Relaxed structures from a DFT study of these cases:
- tricarbonyl(trimethylenemethane)ruthenium adsorbed on Si(100)-(2×1), with one NH2 and one H on each dimer, and every NH2 on the same side of the row
- the reaction N-H* + Ru(tmm)(CO)3 → N-Ru(CO)3(tmm·H)* (Ru(tmm)(CO)3 = tricarbonyl(trimethylenemethane)ruthenium) on Si(100)-(2×1), with one NH2 and one H on each dimer, and every NH2 on the same side of the row
- the reaction Ru(tmm)(CO)3 → Ru(tmm)(CO)2* + CO (Ru(tmm)(CO)3 = tricarbonyl(trimethylenemethane)ruthenium) on Si(100)-(2×1), with one NH2 and one H on each dimer, and every NH2 on the same side of the row
- the reaction Si-H* + Ru(tmm)(CO)3 → Si-Ru(CO)3(tmm·H)* (Ru(tmm)(CO)3 = tricarbonyl(trimethylenemethane)ruthenium) on Si(100)-(2×1), with one NH2 and one H on each dimer, and every NH2 on the same side of the row

They can include metastable forms and reference structures, such as a clean host or a free molecule. Learned potentials proposed many of the starting structures, and made any amorphous part.

A slab (C7H34N4O3RuSi56), relaxed in r2SCAN+rVV10 with the first 32 atoms held:
105
Lattice="10.8715 0 0 0 10.8715 0 0 0 32.5" pbc="T T F"
H 0.806 0.806 6.005
H 6.239 0.804 6
H 1.912 1.912 6.005
H 7.35 1.914 6
H 3.524 3.524 6.005
H 8.957 3.522 6
H 4.63 4.63 6.005
H 10.068 4.632 6
H 0.804 6.239 6
H 6.242 6.242 6.005
H 7.348 7.348 6.005
H 1.914 7.35 6
H 3.522 8.957 6
H 8.959 8.959 6.005
H 4.632 10.068 6
H 10.066 10.066 6.005
Si 0 0 6.928
Si 5.436 0 6.928
Si 2.718 2.718 6.928
Si 8.154 2.718 6.928
Si 0 5.436 6.928
Si 5.436 5.436 6.928
Si 2.718 8.154 6.928
Si 8.154 8.154 6.928
Si 4.077 1.359 8.287
Si 9.513 1.359 8.287
Si 1.359 4.077 8.287
Si 6.795 4.077 8.287
Si 4.077 6.795 8.287
Si 9.513 6.795 8.287
Si 1.359 9.513 8.287
Si 6.795 9.513 8.287
Si 5.463 2.695 9.644
Si 10.84 2.754 9.638
Si 8.173 5.414 9.641
Si 0.02 8.131 9.647
Si 5.421 8.177 9.64
Si 2.744 10.847 9.632
Si 8.134 0.014 9.657
Si 2.688 5.459 9.65
Si 1.358 1.364 10.884
Si 4.085 4.082 10.917
Si 6.8 6.798 10.922
Si 9.507 9.489 10.945
Si 6.806 1.37 11.091
Si 9.499 4.084 11.084
Si 1.34 6.79 11.096
Si 4.085 9.514 11.067
Si 0.002 0.022 12.205
Si 2.727 2.699 12.203
Si 5.433 5.458 12.239
Si 8.17 8.097 12.287
Si 8.154 2.74 12.503
Si 10.836 5.436 12.51
Si 2.728 8.153 12.458
Si 5.454 10.857 12.469
Si 9.608 1.29 13.72
Si 4.021 1.428 13.695
Si 1.429 3.984 13.67
Si 6.716 4.215 13.741
Si 4.137 6.726 13.73
Si 6.865 9.401 13.719
Si 1.302 9.603 13.656
Si 9.409 6.818 13.862
Si 2.236 0.49 14.902
Si 4.891 3.253 14.891
Si 3.152 4.953 14.928
Si 10.416 8.693 14.903
Si 8.649 10.36 14.923
Si 0.56 2.212 14.952
Si 5.887 7.661 15.01
Si 7.601 5.918 15.204
O 8.116 2.582 15.858
H 2.6 0.097 16.304
H 5.248 2.838 16.287
H 0.061 8.423 16.277
H 7.224 0.415 16.523
C 8.086 3.564 16.455
N 2.514 5.451 16.465
N 8.039 10.685 16.536
N 0.399 2.739 16.613
N 5.273 8.127 16.58
H 4.319 8.466 16.584
H 10.642 3.511 16.806
H 8.635 8.079 16.751
H 2.03 4.713 16.967
H 10.541 6.208 17.005
H 3.151 5.924 17.092
H 5.852 8.783 17.09
H 8.7 0.223 17.186
H 0.289 2.03 17.326
Ru 7.996 4.934 17.713
C 8.657 8.097 17.836
C 10.014 5.904 17.904
C 6.097 4.981 17.97
H 9.4 8.844 18.129
H 7.688 8.433 18.196
O 4.999 5.028 18.286
C 9.026 6.786 18.441
H 10.607 5.314 18.594
C 8.423 3.616 19.025
C 8.28 6.348 19.542
O 8.656 2.703 19.679
H 7.439 6.947 19.871
H 8.71 5.694 20.287

A slab (H28N4Si56), relaxed in r2SCAN+rVV10 with the first 32 atoms held:
88
Lattice="10.8715 0 0 0 10.8715 0 0 0 32.5" pbc="T T F"
H 0.806 0.806 6.006
H 6.239 0.804 6
H 1.912 1.912 6.006
H 7.35 1.914 6
H 3.524 3.524 6.006
H 8.957 3.522 6
H 4.63 4.63 6.006
H 10.068 4.632 6
H 0.804 6.239 6
H 6.242 6.242 6.006
H 7.348 7.348 6.006
H 1.914 7.35 6
H 3.522 8.957 6
H 8.959 8.959 6.006
H 4.632 10.068 6
H 10.066 10.066 6.006
Si 0 0 6.928
Si 5.436 0 6.928
Si 2.718 2.718 6.928
Si 8.154 2.718 6.928
Si 0 5.436 6.928
Si 5.436 5.436 6.928
Si 2.718 8.154 6.928
Si 8.154 8.154 6.928
Si 4.077 1.359 8.287
Si 9.513 1.359 8.287
Si 1.359 4.077 8.287
Si 6.795 4.077 8.287
Si 4.077 6.795 8.287
Si 9.513 6.795 8.287
Si 1.359 9.513 8.287
Si 6.795 9.513 8.287
Si 8.131 0.024 9.644
Si 5.459 2.696 9.643
Si 10.849 2.741 9.644
Si 8.176 5.413 9.643
Si 2.695 5.459 9.644
Si 0.023 8.132 9.643
Si 5.413 8.177 9.644
Si 2.74 10.849 9.643
Si 1.36 1.36 10.919
Si 4.078 4.078 10.919
Si 6.795 6.796 10.919
Si 9.514 9.514 10.919
Si 6.794 1.36 11.081
Si 9.512 4.077 11.082
Si 1.358 6.795 11.082
Si 4.076 9.513 11.081
Si 2.722 2.716 12.235
Si 5.439 5.434 12.236
Si 8.158 8.151 12.235
Si 0.004 10.87 12.237
Si 8.159 2.712 12.482
Si 0.005 5.43 12.48
Si 2.723 8.148 12.48
Si 5.441 10.866 12.478
Si 9.605 1.295 13.73
Si 4.008 1.428 13.722
Si 1.452 4.013 13.726
Si 6.724 4.146 13.724
Si 4.169 6.731 13.727
Si 9.443 6.864 13.723
Si 6.887 9.449 13.723
Si 1.289 9.581 13.724
Si 2.212 0.505 14.935
Si 4.926 3.225 14.936
Si 7.644 5.944 14.936
Si 10.36 8.661 14.936
Si 0.527 2.236 14.969
Si 3.239 4.955 14.968
Si 5.958 7.675 14.966
Si 8.674 10.39 14.969
H 2.593 0.127 16.334
H 5.305 2.846 16.335
H 8.024 5.568 16.336
H 10.74 8.282 16.335
N 8.358 0.013 16.61
N 0.232 2.731 16.615
N 2.928 5.448 16.611
N 5.652 8.178 16.609
H 7.891 0.903 16.726
H 10.575 3.586 16.736
H 2.437 6.325 16.728
H 5.126 9.036 16.716
H 10.725 2.022 17.231
H 2.503 4.75 17.21
H 5.257 7.474 17.22
H 7.909 10.196 17.203

A slab (C6H34N4O2RuSi56), relaxed in r2SCAN+rVV10 with the first 32 atoms held:
103
Lattice="10.8715 0 0 0 10.8715 0 0 0 32.5" pbc="T T F"
H 0.806 0.806 6.006
H 6.239 0.804 6
H 1.912 1.912 6.006
H 7.35 1.914 6
H 3.524 3.524 6.006
H 8.957 3.522 6
H 4.63 4.63 6.006
H 10.068 4.632 6
H 0.804 6.239 6
H 6.242 6.242 6.006
H 7.348 7.348 6.006
H 1.914 7.35 6
H 3.522 8.957 6
H 8.959 8.959 6.006
H 4.632 10.068 6
H 10.066 10.066 6.006
Si 0 0 6.928
Si 5.436 0 6.928
Si 2.718 2.718 6.928
Si 8.154 2.718 6.928
Si 0 5.436 6.928
Si 5.436 5.436 6.928
Si 2.718 8.154 6.928
Si 8.154 8.154 6.928
Si 4.077 1.359 8.287
Si 9.513 1.359 8.287
Si 1.359 4.077 8.287
Si 6.795 4.077 8.287
Si 4.077 6.795 8.287
Si 9.513 6.795 8.287
Si 1.359 9.513 8.287
Si 6.795 9.513 8.287
Si 8.128 0.023 9.642
Si 5.449 2.698 9.647
Si 10.853 2.743 9.644
Si 8.181 5.416 9.642
Si 2.694 5.457 9.648
Si 0.025 8.121 9.641
Si 5.412 8.18 9.642
Si 2.744 10.853 9.644
Si 1.37 1.37 10.922
Si 4.065 4.073 10.935
Si 6.798 6.8 10.911
Si 9.508 9.5 10.905
Si 6.786 1.358 11.077
Si 9.526 4.088 11.081
Si 1.358 6.788 11.091
Si 4.074 9.513 11.083
Si 5.444 5.439 12.222
Si 8.156 8.152 12.239
Si 0.017 10.847 12.199
Si 2.707 2.723 12.282
Si 8.16 2.722 12.45
Si 0.012 5.429 12.512
Si 2.723 8.144 12.482
Si 5.432 10.868 12.486
Si 9.604 1.276 13.649
Si 6.738 4.155 13.697
Si 4.176 6.727 13.717
Si 9.439 6.874 13.737
Si 6.876 9.445 13.729
Si 1.287 9.583 13.718
Si 4.007 1.426 13.752
Si 1.452 4.024 13.811
Si 0.486 2.184 14.942
Si 4.973 3.221 14.933
Si 7.642 5.941 14.939
Si 10.36 8.678 14.946
Si 8.671 10.408 14.936
Si 2.208 0.487 14.963
Si 3.297 4.959 15.008
Si 5.95 7.671 14.979
H 2.564 0.059 16.348
H 5.431 2.86 16.305
H 8.022 5.543 16.332
H 10.735 8.319 16.35
H 10.133 3.404 16.534
N 8.363 0.126 16.563
H 7.604 0.796 16.632
N 10.639 2.523 16.561
N 3.123 5.493 16.648
N 5.628 8.157 16.612
H 9.93 1.803 16.733
H 2.523 6.288 16.826
H 5.198 9.061 16.755
H 5.178 7.471 17.206
H 2.932 4.783 17.344
H 8.2 10.28 17.261
O 3.783 2.108 18.111
C 2.645 2.317 18.151
H 10.589 10.785 18.227
Ru 0.827 2.53 18.537
C 0.833 4.391 18.804
C 0.453 0.342 18.899
H 8.999 1.671 18.954
O 0.848 5.52 19.051
H 1.348 10.627 19.066
C 9.773 2.065 19.606
C 0.013 1.23 19.927
H 9.458 2.814 20.321
C 1.076 1.913 20.616
H 1.994 1.373 20.816
H 0.815 2.673 21.342

A slab (H28N4Si56), relaxed in r2SCAN+rVV10 with the first 32 atoms held:
88
Lattice="10.8715 0 0 0 10.8715 0 0 0 32.5" pbc="T T F"
H 0.806 0.806 6.005
H 6.239 0.804 6
H 1.912 1.912 6.005
H 7.35 1.914 6
H 3.524 3.524 6.005
H 8.957 3.522 6
H 4.63 4.63 6.005
H 10.068 4.632 6
H 0.804 6.239 6
H 6.242 6.242 6.005
H 7.348 7.348 6.005
H 1.914 7.35 6
H 3.522 8.957 6
H 8.959 8.959 6.005
H 4.632 10.068 6
H 10.066 10.066 6.005
Si 0 0 6.928
Si 5.436 0 6.928
Si 2.718 2.718 6.928
Si 8.154 2.718 6.928
Si 0 5.436 6.928
Si 5.436 5.436 6.928
Si 2.718 8.154 6.928
Si 8.154 8.154 6.928
Si 4.077 1.359 8.287
Si 9.513 1.359 8.287
Si 1.359 4.077 8.287
Si 6.795 4.077 8.287
Si 4.077 6.795 8.287
Si 9.513 6.795 8.287
Si 1.359 9.513 8.287
Si 6.795 9.513 8.287
Si 8.131 0.023 9.643
Si 5.454 2.697 9.644
Si 10.849 2.742 9.644
Si 8.178 5.414 9.643
Si 2.694 5.459 9.645
Si 0.023 8.129 9.641
Si 5.413 8.177 9.644
Si 2.741 10.851 9.643
Si 1.362 1.363 10.921
Si 4.072 4.076 10.924
Si 6.796 6.795 10.919
Si 9.512 9.508 10.915
Si 6.793 1.36 11.078
Si 9.517 4.082 11.083
Si 1.356 6.793 11.082
Si 4.075 9.512 11.081
Si 5.442 5.431 12.235
Si 8.157 8.15 12.238
Si 0.011 10.857 12.227
Si 2.715 2.72 12.251
Si 8.157 2.717 12.472
Si 0.007 5.433 12.491
Si 2.721 8.145 12.478
Si 5.442 10.866 12.477
Si 9.598 1.281 13.696
Si 4.007 1.421 13.723
Si 6.735 4.152 13.726
Si 4.167 6.728 13.72
Si 9.44 6.866 13.731
Si 6.882 9.447 13.727
Si 1.294 9.58 13.726
Si 1.442 4.014 13.755
Si 2.2 0.518 14.931
Si 4.94 3.216 14.928
Si 7.643 5.948 14.949
Si 10.362 8.665 14.939
Si 0.472 2.232 14.956
Si 3.259 4.945 14.973
Si 5.95 7.672 14.966
Si 8.673 10.394 14.96
H 2.579 0.14 16.332
H 5.307 2.846 16.335
H 8.015 5.572 16.348
H 10.737 8.292 16.341
N 10.734 2.701 16.51
N 8.378 0.052 16.6
N 3.019 5.422 16.637
N 5.611 8.179 16.601
H 7.821 0.892 16.694
H 5.102 9.05 16.687
H 2.324 6.131 16.829
H 10.24 1.993 17.039
H 0.427 3.277 17.117
H 5.157 7.483 17.182
H 8.007 10.217 17.225
H 2.969 4.694 17.336

A slab (C7H34N4O3RuSi56), relaxed in r2SCAN+rVV10 with the first 32 atoms held:
105
Lattice="10.8715 0 0 0 10.8715 0 0 0 32.5" pbc="T T F"
H 0.806 0.806 6.005
H 6.239 0.804 6
H 1.912 1.912 6.005
H 7.35 1.914 6
H 3.524 3.524 6.005
H 8.957 3.522 6
H 4.63 4.63 6.005
H 10.068 4.632 6
H 0.804 6.239 6
H 6.242 6.242 6.005
H 7.348 7.348 6.005
H 1.914 7.35 6
H 3.522 8.957 6
H 8.959 8.959 6.005
H 4.632 10.068 6
H 10.066 10.066 6.005
Si 0 0 6.928
Si 5.436 0 6.928
Si 2.718 2.718 6.928
Si 8.154 2.718 6.928
Si 0 5.436 6.928
Si 5.436 5.436 6.928
Si 2.718 8.154 6.928
Si 8.154 8.154 6.928
Si 4.077 1.359 8.287
Si 9.513 1.359 8.287
Si 1.359 4.077 8.287
Si 6.795 4.077 8.287
Si 4.077 6.795 8.287
Si 9.513 6.795 8.287
Si 1.359 9.513 8.287
Si 6.795 9.513 8.287
Si 8.132 0.025 9.637
Si 10.847 2.747 9.645
Si 8.185 5.411 9.643
Si 2.695 5.455 9.646
Si 0.025 8.122 9.645
Si 5.414 8.174 9.64
Si 2.737 10.857 9.643
Si 5.449 2.7 9.651
Si 1.359 1.373 10.923
Si 4.058 4.073 10.941
Si 6.799 6.79 10.911
Si 9.511 9.511 10.907
Si 6.805 1.368 11.073
Si 9.526 4.088 11.094
Si 1.352 6.772 11.089
Si 4.073 9.51 11.068
Si 5.454 5.423 12.231
Si 8.156 8.153 12.226
Si 0.004 10.866 12.215
Si 2.685 2.731 12.284
Si 5.446 10.868 12.447
Si 8.174 2.719 12.478
Si 0.017 5.416 12.535
Si 2.72 8.135 12.457
Si 9.629 1.304 13.708
Si 4.021 1.417 13.691
Si 6.745 4.146 13.733
Si 4.176 6.731 13.696
Si 9.441 6.886 13.728
Si 6.877 9.457 13.701
Si 1.294 9.574 13.688
Si 1.429 3.99 13.861
Si 2.247 0.472 14.89
Si 4.944 3.197 14.918
Si 7.634 5.973 14.932
Si 5.943 7.69 14.946
Si 10.351 8.707 14.918
Si 8.661 10.413 14.925
Si 3.305 4.956 14.974
Si 0.494 2.156 15.097
H 2.697 10.865 16.236
H 5.276 2.804 16.323
H 8.001 5.637 16.344
O 0.147 5.806 16.332
H 10.712 8.409 16.34
N 8.329 0.019 16.587
N 3.202 5.516 16.633
N 5.614 8.184 16.59
H 7.696 0.807 16.672
N 10.862 2.202 16.738
H 5.096 9.05 16.686
H 2.677 6.373 16.758
H 10.22 1.419 16.874
C 10.841 4.956 17.072
H 5.169 7.473 17.16
H 7.961 10.138 17.16
H 2.879 4.844 17.318
O 7.558 3.117 17.705
C 8.663 3.321 17.903
H 2.227 1.099 17.989
Ru 10.501 3.568 18.319
H 0.757 0.196 18.371
C 1.531 0.844 18.781
H 2.61 3.26 18.808
C 0.971 2.058 19.446
C 1.676 3.276 19.359
H 2.072 0.285 19.553
C 10.134 4.814 19.695
H 9.99 1.083 19.879
C 10.542 2.009 19.991
H 1.624 4.011 20.152
O 9.885 5.59 20.501
H 10.281 2.597 20.861

A slab (C7H34N4O3RuSi56), relaxed in r2SCAN+rVV10 with the first 32 atoms held:
105
Lattice="10.8715 0 0 0 10.8715 0 0 0 32.5" pbc="T T F"
H 0.806 0.806 6.006
H 6.239 0.804 6
H 1.912 1.912 6.006
H 7.35 1.914 6
H 3.524 3.524 6.006
H 8.957 3.522 6
H 4.63 4.63 6.006
H 10.068 4.632 6
H 0.804 6.239 6
H 6.242 6.242 6.006
H 7.348 7.348 6.006
H 1.914 7.35 6
H 3.522 8.957 6
H 8.959 8.959 6.006
H 4.632 10.068 6
H 10.066 10.066 6.006
Si 0 0 6.928
Si 5.436 0 6.928
Si 2.718 2.718 6.928
Si 8.154 2.718 6.928
Si 0 5.436 6.928
Si 5.436 5.436 6.928
Si 2.718 8.154 6.928
Si 8.154 8.154 6.928
Si 4.077 1.359 8.287
Si 9.513 1.359 8.287
Si 1.359 4.077 8.287
Si 6.795 4.077 8.287
Si 4.077 6.795 8.287
Si 9.513 6.795 8.287
Si 1.359 9.513 8.287
Si 6.795 9.513 8.287
Si 8.132 0.023 9.642
Si 5.459 2.699 9.643
Si 10.85 2.739 9.645
Si 8.176 5.41 9.642
Si 2.697 5.461 9.643
Si 0.026 8.134 9.644
Si 5.409 8.177 9.644
Si 2.735 10.849 9.646
Si 1.354 1.355 10.929
Si 4.08 4.084 10.921
Si 6.79 6.79 10.915
Si 9.521 9.52 10.919
Si 6.796 1.359 11.077
Si 9.513 4.074 11.08
Si 1.366 6.8 11.082
Si 4.067 9.508 11.084
Si 2.728 2.715 12.23
Si 8.164 8.144 12.214
Si 10.866 0.003 12.262
Si 5.438 5.438 12.25
Si 8.164 2.703 12.478
Si 0.016 5.431 12.467
Si 2.72 8.15 12.503
Si 5.432 10.868 12.467
Si 4.007 1.425 13.721
Si 1.459 4.016 13.712
Si 6.73 4.131 13.714
Si 9.447 6.856 13.702
Si 6.872 9.43 13.686
Si 9.586 1.293 13.76
Si 4.164 6.727 13.76
Si 1.283 9.585 13.754
Si 2.203 0.527 14.944
Si 4.937 3.212 14.934
Si 7.658 5.928 14.906
Si 10.33 8.661 14.932
Si 0.521 2.259 14.965
Si 3.243 4.934 14.984
Si 5.974 7.664 14.957
Si 8.615 10.358 14.961
H 2.581 0.183 16.347
H 5.321 2.832 16.329
H 8.042 5.567 16.31
H 10.641 8.264 16.344
N 0.264 2.827 16.595
N 2.943 5.387 16.633
N 5.615 8.21 16.572
N 8.036 10.593 16.596
H 7.25 0.354 16.696
H 10.635 3.703 16.681
H 2.555 6.304 16.812
H 6.349 8.785 16.976
H 2.487 4.7 17.219
H 5.342 7.483 17.224
H 10.77 2.171 17.272
H 1.613 8.494 17.278
H 3.43 8.819 17.277
H 8.724 10.814 17.304
C 2.531 8.601 17.844
O 10.58 0.337 18.624
O 4.268 1.171 18.753
C 0.68 10.747 19.032
C 3.501 0.396 19.096
C 2.643 7.93 19.102
H 0.497 7.687 19.306
H 4.723 8.493 19.354
Ru 2.267 9.903 19.641
C 1.425 7.834 19.846
C 3.797 8.279 19.872
H 1.457 7.445 20.856
H 3.887 7.898 20.882
C 2.143 10.409 21.486
O 2.071 10.674 22.596

A slab (H28N4Si56), relaxed in r2SCAN+rVV10 with the first 32 atoms held:
88
Lattice="10.8715 0 0 0 10.8715 0 0 0 32.5" pbc="T T F"
H 0.806 0.806 6.006
H 6.239 0.804 6
H 1.912 1.912 6.006
H 7.35 1.914 6
H 3.524 3.524 6.006
H 8.957 3.522 6
H 4.63 4.63 6.006
H 10.068 4.632 6
H 0.804 6.239 6
H 6.242 6.242 6.006
H 7.348 7.348 6.006
H 1.914 7.35 6
H 3.522 8.957 6
H 8.959 8.959 6.006
H 4.632 10.068 6
H 10.066 10.066 6.006
Si 0 0 6.928
Si 5.436 0 6.928
Si 2.718 2.718 6.928
Si 8.154 2.718 6.928
Si 0 5.436 6.928
Si 5.436 5.436 6.928
Si 2.718 8.154 6.928
Si 8.154 8.154 6.928
Si 4.077 1.359 8.287
Si 9.513 1.359 8.287
Si 1.359 4.077 8.287
Si 6.795 4.077 8.287
Si 4.077 6.795 8.287
Si 9.513 6.795 8.287
Si 1.359 9.513 8.287
Si 6.795 9.513 8.287
Si 8.131 0.023 9.644
Si 5.46 2.696 9.643
Si 10.849 2.741 9.645
Si 8.177 5.411 9.642
Si 2.696 5.459 9.643
Si 0.022 8.135 9.644
Si 5.412 8.177 9.644
Si 2.737 10.85 9.644
Si 1.355 1.358 10.925
Si 4.079 4.077 10.917
Si 6.795 6.792 10.916
Si 9.515 9.518 10.923
Si 6.798 1.362 11.082
Si 9.51 4.073 11.084
Si 1.358 6.797 11.079
Si 4.074 9.515 11.081
Si 2.725 2.713 12.233
Si 5.443 5.429 12.236
Si 8.162 8.145 12.23
Si 10.866 0.006 12.253
Si 5.439 0.001 12.476
Si 8.163 2.706 12.49
Si 0.007 5.43 12.474
Si 2.719 8.152 12.481
Si 4.009 1.431 13.728
Si 1.449 4.01 13.715
Si 6.728 4.144 13.725
Si 4.16 6.724 13.718
Si 9.442 6.856 13.721
Si 6.869 9.432 13.706
Si 1.289 9.585 13.731
Si 9.589 1.287 13.763
Si 2.216 0.506 14.944
Si 4.926 3.231 14.94
Si 7.637 5.951 14.929
Si 10.363 8.654 14.934
Si 0.535 2.236 14.967
Si 3.231 4.955 14.965
Si 5.923 7.675 14.959
Si 8.638 10.342 14.967
H 2.583 0.14 16.348
H 5.303 2.851 16.34
H 8.019 5.574 16.329
H 10.732 8.282 16.34
N 5.404 8.217 16.52
N 0.295 2.762 16.618
N 2.91 5.474 16.6
N 8.099 10.576 16.616
H 2.411 6.35 16.69
H 7.358 0.38 16.757
H 10.533 3.539 16.758
H 4.929 7.543 17.108
H 6.074 8.756 17.055
H 2.466 4.784 17.195
H 0.105 2.051 17.311
H 8.809 10.713 17.322
